Simulation summary

HSE06 on r2SCAN geometries run on reduced-density amorphous InGaZnO₄ (ρ = 5.53 g cm⁻³), O atom (bonded to 1 In, 1 Ga and 2 Zn; 3.08 Å from the defect) at an O vacancy holding one H (charge +1; as H on metal; the missing O was bonded to 2 In, 1 Ga and 1 Zn; nearest metals Ga at 1.7 Å, Zn at 2.0 Å, In at 2.6 Å, In at 2.9 Å and Ga at 3.2 Å) (remark: such values missed their lab check; a learned potential made the glass; the sign means little, as η is near 1) finished: oxygen-17 quadrupolar coupling C_Q = 1.43 MHz